Calculated properties

1. BSe (space group Fmm2): rev-vdW-DF2 lowest optical phonon at the zone centre (negative if imaginary) 117.4 cm⁻¹
2. Zr4N2AsSb (space group P-6m2): PBEsol lowest optical phonon at the zone centre (negative if imaginary) 95.34 cm⁻¹, resistivity from phonons at 300 K (in the basal plane) 34.15 μΩ cm, resistivity from phonons at 300 K (along c) 34.45 μΩ cm, electron-phonon coupling constant λ 0.454, electrons' mean free path at 300 K 6.581 nm